compound	symmetry	functional	result
tetragonal GaMg$_2$CuS$_4$	I$\bar{4}$2m	r2SCAN meta-GGA	shear modulus 26.6 GPa; Young's modulus 70.8 GPa; Poisson ratio 0.33; density 3.13 g/cm³; hydrostatic bulk modulus 69.8 GPa; universal anisotropy index 0.94
Ag5Zn	P-62m	r2SCAN meta-GGA	unscreened plasma energy of free electrons 8.35 eV; least unscreened plasma energy over polarisations 8.11 eV; plasmonic quality −ε1/ε2 at 633 nm 4.5; sunlight absorbed by an opaque piece 11 %; daylight through a 10 nm film 42 %; mean interband ε2 from 800 to 2500 nm 26